DFT results

## amorphous InGaZnO4 cooled from the melt at 270 K/ps, Ga atom (neighbours O at 1.88, 1.89, 1.93, 1.93 and 2.06 Å; nearest metal Zn at 2.96 Å; 2.49 Å from the defect) at interstitial H (charge +1; as a hydroxyl; nearest metals Ga at 2.3 Å, In at 2.5 Å, Ga at 2.5 Å, Zn at 2.6 Å and Ga at 2.7 Å)
r2SCAN meta-GGA results
remark: such values missed their lab check; a learned potential made the glass; the sign means little, as η is near 1
⁷¹Ga NMR quadrupolar coupling parameter C_Q: 15.9 MHz
EFG asymmetry parameter η: 0.95